Calculated properties

crystal; functional; remark; result
glassy In0.61Zn0.24W0.15O1.6; r²SCAN+rVV10; "a learned potential made the glass; this method failed its lab check; its conductivities tend to be low"; "κAF at 100 K 0.427 W/(m·K); κAF at 150 K 0.552 W/(m·K); κAF at 200 K 0.637 W/(m·K); κAF at 250 K 0.694 W/(m·K); κAF at 400 K 0.782 W/(m·K); κAF at 500 K 0.808 W/(m·K)"
glassy Hf0.57Al0.23Mg0.2O1.69; r²SCAN+rVV10; "a learned potential made the glass; this method failed its lab check; its conductivities tend to be low"; κAF at 600 K 1.04 W/(m·K)